Formula	Space group	System	Method	Remark	Result
olivine Mg2GeO4	-	(010) surface, outermost layer a half-occupied layer of Mg, subsurface O, from the bulk band edges	DFT-r2SCAN	-	electron affinity 2.9 eV
hexagonal Cu3Sn	P63/mmc, No. 194	single bismuth impurity atom	DFT-r2SCAN	it replaces Sn; with a chemical potential of 0.0 eV for the replaced atom	heat of solution from its element 0.86 eV
rhombohedral Sc4SeS2	R-3m, No. 166	single aluminum impurity atom	DFT-r2SCAN	it replaces Se; with a chemical potential of -3.82 eV for the replaced atom	heat of solution from its element -0.02 eV
tetragonal Ga2SnTe	I-42d, No. 122	(101) surface, outermost layer Ga, subsurface Te and, on the other side, outermost layer Te, subsurface Ga	r²SCAN+rVV10	-	mean surface energy 0.72 J/m²; mean tensile surface stress averaged over directions 1.1 N/m